Simulation summary

## isolated neutral Mg–Fe atom pair, different orbitals for different spins, lowest state found
scalar-relativistic CCSD(T) results
remark: unlike r2SCAN's
excess of α over β electrons at an interatomic distance of 1 Å: 0.00
excess of α over β electrons at an interatomic distance of 1.4 Å: 4

## a shorted capacitor of tetragonal (P4mm) BaTiO3 (001) between Pt(001) electrodes, 17 cation planes thick, ending in BaO, fcc Pt strained to fit the film, abrupt single-domain model
r²SCAN+rVV10 results
remark: not checked against measurements
polarisation along the film normal at mid-thickness as a proportion of its bulk value: 111 %

## the reaction MoF6* → MoF5* + F* on Mo(110) precovered with 10.7 Si per nm², 1.12 nm² cell
rev-vdW-DF2 results
remark: this method missed its lab check on clean surfaces' barriers; the surface itself rearranges; only an estimate, as no saddle converged; further bonds break past the saddle
forward activation barrier from the adsorbed reactant: 0.11 eV
transition-state energy relative to the gas-phase reactant: -1.79 eV

## an isolated pair of neutral O and Nb atoms, lowest electronic state found, relative to the separate atoms
scalar-relativistic Hartree-Fock results
remark: not checked against measurements
energy relative to the separated atoms at R = 0.15 Å: 10774.1 eV
energy relative to the separated atoms at R = 0.2 Å: 6345.3 eV
energy relative to the separated atoms at R = 0.25 Å: 4010.9 eV
energy relative to the separated atoms at R = 0.3 Å: 2629.2 eV
energy relative to the separated atoms at R = 0.35 Å: 1787.2 eV
energy relative to the separated atoms at R = 0.4 Å: 1258.8 eV

## Pca21-phase HfO₂ doped with 12.5% Gd and 6.25% Ge (cation-site basis) and containing 3.12% compensating O vacancies (O-site basis), zero stress, single Hf₂₆Gd₄Ge₂O₆₂ SQS, single domain, axis 1 ∥ long axis, axis 3 ∥ P (fluorite reference)
HSE06 results
remark: not checked against measurements
elastic stiffness constant C44: 68 GPa
elastic stiffness constant C55: 60 GPa
elastic stiffness constant C66: 88 GPa

## InGaZnO4 in P2/m, interstitial F, with its cations ordered, net spin 1 μB at charge 0 and 0 μB at charge -1
r²SCAN + one-dimensional multiphonon theory with HSE06 coupling results
remark: other routes probably dominate; such values missed their lab check badly, and real capture can be far faster
electron capture cross-section σn at 300 K via direct multiphonon emission, defect charge q = 0 before capture: 5.5e-17 cm²

## CH₃C(C)CHC(C)CH₃* + O* -> CH₃C(C)CHC(C)CH₂* + OH* on Ru (0001)
rev-vdW-DF2 results
remark: the barrier may be too low, as DFT didn't follow the whole path
d(C–H) at the transition state for the bond being cleaved: 1.54 angstrom
dTS(H-O), forming bond: 1.12 angstrom
abs(ν_imag) at the TS, rigid slab: 778 1/cm
net charge on the adsorbate at the saddle point (Bader partitioning): -1.48 e
ZPE correction to Ea,fwd: -0.13 eV

## gas-phase dissociative electron attachment e⁻ + TiCl(OEt) → TiCl⁻ + OEt
ωB97M-V//ωB97X-D3(BJ) results
remark: not checked against measurements; a structure keeps a stray imaginary mode
thermochemical threshold Eth(0 K): 3.56 eV

## amorphous form of In₂O₃, In atom (with a share of the trapped electrons; neighbours O at 2.13, 2.19, 2.28 and 2.61 Å; nearest metal In at 3.04 Å; 1.51 Å from the defect) at an O vacancy (charge 0; the missing O was bonded to 3 In; nearest metals In at 1.5 Å, In at 1.8 Å, In at 3.0 Å, In at 3.6 Å and In at 3.7 Å)
r²SCAN results
remark: not checked against measurements; a learned potential made the glass; with the core hole its sign may differ
initial-state In 1s core-level binding energy shift relative to the In average in the defect-free film: 0.57 eV
defect-induced initial-state shift in the In 1s binding energy of the same atom: 0.40 eV

## solid Ru(C5H4Me)2, molecular crystal, space group P21/c, 4 formula units per primitive cell, hypothetical packing copied from the Fe analogue
r²SCAN-D4//rev-vdW-DF2 results
remark: the same calculation in rev-vdW-DF2 missed its lab check on differences between like compounds; melting and decomposition are ignored; this method overstates metal-organics' vapor pressures, on average over tenfold
log10 VP (Pa, 25 °C): 1.3
log10 VP (Pa, 75 °C): 3.3
log10 VP (Pa, 125 °C): 4.8
T_sub at a vapor pressure of 1 Torr: 317 K

## reaction TiF4(g) + 3/2 Si2Cl6(g) + 9/2 H2(g) → TiSi2(s) + SiF4(g) + 9 HCl(g)
optB88-vdW//rev-vdW-DF2 results
remark: this method missed its lab check, putting depositions too far uphill
ΔEel for the reaction: 6.30 eV
Gibbs reaction energy at 200 °C, all gases at 1 bar each: 4.28 eV
Gibbs reaction energy at 300 °C, all gases at 1 bar each: 3.86 eV
Gibbs reaction energy at 400 °C, all gases at 1 bar each: 3.45 eV

## free-standing (112) slab of tetragonal (P42/nmc) ZrO₂ with 8 cation layers, reference cell for hkl: 3.6 × 3.6 × 5.2 Å, adsorbate loading per face: 1 HF per 37 Å²
r²SCAN+rVV10 results
remark: not checked against measurements; it may have no barrier to the lower form; only metastable
γ_surf (mean of both faces, relative to the crystal and free HF at 0 K): 0.70 J/m²
energy with respect to the bulk monoclinic (P21/c) phase and isolated HF at 0 K: 262.6 meV per cation
mean HF uptake energy per molecule, relative to the adsorbate-free film (negative if downhill): -2.868 eV
excess energy over the most stable geometry identified for the same slab: 34 meV per cation

## copper (Cu) in No. 225, solute element Al at the (111)-oriented free surface, referenced to aluminum replacing a surface-layer copper atom in the middle of the terrace, one solute per 7.6 Å of step, on unreconstructed vicinal (332) with terraces of width 11.7 Å and close-packed B steps exposing triangular microfacets
RPBE on rescaled PBEsol geometries results
remark: not checked against measurements; sensitive to the k-mesh
site energy for substitution of a step-edge Cu atom: 0.12 eV
substitutional site energy at a surface-layer Cu position at the step bottom: 0.03 eV
relative energy of the step-bound adatom configuration (additional Cu atom taken at the bulk energy per atom): 0.58 eV
terrace adatom site energy E_site (bulk reference for the extra host Cu atom): 1.23 eV

## isolated neutral Cl–Mo atom pair, lowest-energy state found, with respect to the isolated atoms
scalar-relativistic Hartree-Fock results
remark: not checked against measurements
energy relative to the separated atoms at R = 2 Å: -1.063 eV

## antipolar o-HfO₂ (Pbca) containing 6.25% Gd and 3.12% Ti on a cation basis plus compensating V_O on 1.56% of the O sublattice, zero external stress, random alloy modelled by one Hf₂₉Gd₂TiO₆₃ SQS
r²SCAN+rVV10 results
remark: not checked against measurements
shortest lattice parameter of the pseudocubic cell: 5.025 angstrom
pseudocubic lattice parameter bpc, with apc ≤ bpc ≤ cpc: 5.056 angstrom
largest of the three pseudocubic cell lengths: 5.234 angstrom

## polar o-Hf₀.₅Zr₀.₅O₂ with 6.25% of the cations replaced by Ce, on a (001) polar-phase template at -2% epitaxial strain, in its own energetically favored orientation, one Hf₁₅Zr₁₅Ce₂O₆₄ quasirandom configuration
r²SCAN+rVV10 results
crystal volume per cation-sublattice site: 33.92 Å3
in-plane film stress, averaged over the two in-plane directions (tensile > 0): -0.9 GPa